orthorhombic intermetallic La2NiRhZn4 (Amm2) / r2SCAN / interband imaginary permittivity ε″ at 0.5 eV 53 / interband imaginary permittivity ε″ at 0.75 eV 33 / interband imaginary permittivity ε″ at 1 eV 29 / interband imaginary permittivity ε″ at 1.25 eV 26 / interband imaginary permittivity ε″ at 1.5 eV 23 / interband imaginary permittivity ε″ at 2 eV 19
monoclinic intermetallic Fe2Pd8Bi (C2/m) / r2SCAN / average QTAIM charge of Fe 0.82 e / average QTAIM charge of Pd -0.28 e / average QTAIM charge of Bi 0.61 e
CaIn2CrF6 (Pmmn) / r²SCAN+U / electron mass parallel to the b-axis 0.52 mₑ / electron effective mass along the a axis 0.65 mₑ / effective electron mass in the c direction 0.68 mₑ
tetragonal intermetallic SrCa2LaCo (P4/mmm) / r2SCAN / nearest-neighbour La–Co distance 2.61 angstrom / nearest-neighbour Ca–Co distance 2.96 angstrom / nearest-neighbour Sr–Ca distance 3.95 angstrom
hexagonal tantalum cobalt phosphide (Ta2Co3P) (P6_3/mmc) / r2SCAN / bare plasma frequency ω_pl 2.99 eV / root-mean-square Fermi velocity 2.44 ×10⁵ m/s / ρλ 14.6 ×10⁻¹⁶ Ω m² / minimum plasma frequency 2.43 eV / maximum Drude plasma frequency 3.88 eV / best-axis ρλ 9.58 ×10⁻¹⁶ Ω m²
orthorhombic tantalum manganese germanide (TaMnGe) (Pnma) / r2SCAN / bare plasma frequency ω_pl 2.31 eV / root-mean-square Fermi velocity 3.07 ×10⁵ m/s / ρλ 30.6 ×10⁻¹⁶ Ω m² / minimum plasma frequency 2.19 eV / maximum Drude plasma frequency 2.49 eV / best-axis ρλ 26.3 ×10⁻¹⁶ Ω m²
monoclinic C8H5ClN2O2 (P2_1/c) / r²SCAN+rVV10 / Bader volume averaged over C sites 8.9 Å³ / Bader volume averaged over H sites 4.9 Å³ / Bader volume averaged over O sites 16.8 Å³ / Bader volume averaged over N sites 14.3 Å³ / Bader volume averaged over Cl sites 29.0 Å³
PdGeSeS2 (C2/m) / r²SCAN+rVV10 / elastic stiffness C11 36.1 GPa / elastic stiffness C12 11.3 GPa / elastic stiffness C13 11.8 GPa / elastic stiffness C22 140 GPa / elastic stiffness C23 20.1 GPa / elastic stiffness C33 35.0 GPa